Simulation summary

Q: What does r2SCAN give for CuRh₃B₂ (C2/m, no. 12)?
A: The average Bader volume of Rh is 14.1 Å3, the average Bader volume of Cu is 10.9 Å3 and the average Bader volume of B is 6.2 Å3.